| Compound | System | Theory | Remark | log10(r/s⁻¹) for barrier crossing per vacant site from the gas at 1 Torr and 25 °C | log10(r/s⁻¹) for barrier crossing per vacant site from the gas at 1 Torr and 250 °C | log10(r/s⁻¹) for barrier crossing per vacant site from the gas at 1 Torr and 600 °C | log10(k/s⁻¹) for barrier crossing from the adsorbed state at 25 °C | log10(k/s⁻¹) for barrier crossing from the adsorbed state at 250 °C |
|---|---|---|---|---|---|---|---|---|
| Si(110) with a monolayer of H (one on each outermost Si atom) | etch step (*Si)(*SiH)2SiF + HF(g) → (*Si)(*SiH)SiF2 + *SiH2 (HF breaking the Si-Si chain bond), 1.25 nm² cell | transition-state theory on HSE06-D3(BJ)//r²SCAN+rVV10 | r2SCAN+rVV10 missed its lab check on barriers | -25.3 | -13.2 | -6.6 | -20.0 | -6.3 |